Computed values

We ran B2GP-PLYP-D3(BJ)//ωB97X-D3(BJ) on the gas-phase ion-pair formation e⁻ + Mn(OH)(acac) → Mn(OH)⁺ + acac⁻ + e⁻ (acac: acetylacetonato) (remark: not checked against measurements) and found that its thermodynamic energy threshold E_thr at 0 K is 9.22 eV. When the gas-phase dissociative electron attachment e⁻ + VH(NHMe)3 → VH(NHMe)2 + NHMe⁻ is calculated with PBE0-D3(BJ)//ωB97X-D3(BJ) (remark: not checked against measurements), the thermodynamic energy threshold E_thr at 0 K is 2.75 eV. We ran CCSD(T)//ωB97X-D3(BJ) on the gas-phase dissociative electron attachment e⁻ + GaMe3(OMe2) → GaMe2(OMe2) + CH3⁻ (remark: not checked against measurements) and found that its thermodynamic energy threshold E_thr at 0 K is 3.32 eV. We ran PBE0-D3(BJ)//ωB97X-D3(BJ) on the gas-phase dissociative ionization e⁻ + BMe2(acac) → BMe2 + acac⁺ (rearranged) + 2 e⁻ (acac: acetylacetonato) (remark: not checked against measurements) and found that its thermodynamic energy threshold E_thr at 0 K is 13.85 eV. We ran B2GP-PLYP-D3(BJ)//ωB97X-D3(BJ) on the gas-phase dissociative ionization e⁻ + MoO2(NH2)(iPr-amd) → MoO2(iPr-amd)⁺ + NH2 + 2 e⁻ (iPr-amd: N,N'-diisopropylacetamidinato) (remark: not checked against measurements) and found that its thermodynamic energy threshold E_thr at 0 K is 9.75 eV. We ran PBE0-D3(BJ)//ωB97X-D3(BJ) on the gas-phase dissociative electron attachment e⁻ + TeCl(OSiMe3) → TeCl⁻ + OSiMe3 (remark: not checked against measurements) and found that its thermodynamic energy threshold E_thr at 0 K is 0.48 eV. When the gas-phase dissociative electron attachment e⁻ + ZrH(vinyl)3 → ZrH(vinyl)2⁻ (rearranged) + C2H3 is calculated with B2GP-PLYP-D3(BJ)//ωB97X-D3(BJ) (remark: not checked against measurements; a ground state's spin is unsure), the thermodynamic energy threshold E_thr at 0 K is 2.83 eV. We ran PBE0-D3(BJ)//ωB97X-D3(BJ) on the gas-phase dissociative ionization e⁻ + YCp2(SiH3) → YCp2⁺ + SiH3 + 2 e⁻ (remark: not checked against measurements) and found that its thermodynamic energy threshold E_thr at 0 K is 7.49 eV.